First-principles data

| compound | system | theory | remark | result |
|---|---|---|---|---|
| antipolar orthorhombic Pbca ZrO₂ with cation fractions of 3.12% lanthanum and 3.12% vanadium | relaxed lattice parameters and positions (zero stress), one Zr₃₀LaVO₆₄ SQS, no configurational averaging | r2SCAN+rVV10 | - | effective coordination number of La 6.8; mean bond length of La 2.377 Å; effective coordination number of Zr 6.8; mean bond length of Zr 2.149 Å; effective coordination number of V 4.5; mean bond length of V 1.871 Å |
| rutile TiO2 with 1 La for Ti and 1 interstitial Li in 16 formula units | lowest arrangement found, stress-free, space group P1 | r2SCAN+rVV10 | not checked against measurements; the rutile cell is partly reconstructed; the rutile cell can't hold a distortion that may lower it | effective coordination number of La 6.1; largest displacement of La from its ideal site 0.43 Å; largest displacement of O from its ideal site 0.55 Å; mean bond length of Li 1.928 Å; shortest bond of Li 1.847 Å; effective coordination number of Li 4.9 |